Calculated properties

At the DFT-r2SCAN level, GaInAsP (space group R3m) shows a shear elastic modulus of 39 GPa and a Young's modulus of elasticity of 97 GPa. According to DFT-r2SCAN, Heusler Zn2AuAg has a shear elastic modulus of 27 GPa and a Young's modulus of elasticity of 75 GPa. According to DFT-PBEsol, Heusler SnHfNi2 has a shear elastic modulus of 54 GPa and a Young's modulus of elasticity of 147 GPa. At the DFT-r2SCAN level, Co2FeY2 (space group Immm) shows a shear elastic modulus of 27 GPa and a Young's modulus of elasticity of 74 GPa. According to DFT-r2SCAN, Hf3N4 (space group Fd-3m) has a shear elastic modulus of 103 GPa and a Young's modulus of elasticity of 269 GPa. According to r2SCAN+U, VCuO3 (space group P-1) has a shear elastic modulus of 18 GPa and a Young's modulus of elasticity of 47 GPa. At the DFT-r2SCAN level, In2Y6N (space group Fm-3m) shows a shear elastic modulus of 42 GPa. According to DFT-r2SCAN, Pb2Pd3Te (space group Cmcm) has a shear elastic modulus of 24 GPa and a Young's modulus of elasticity of 65 GPa.